DFT results

At the r2SCAN+rVV10 level, C30H14CuF8O4 [No. 2] shows a NV (300 K) of 6.3e+20 cm⁻³, a separation of the two highest valence bands in the VBM spin channel of 0.47 eV and an energy distance to the opposite-spin VBM of 0.42 eV.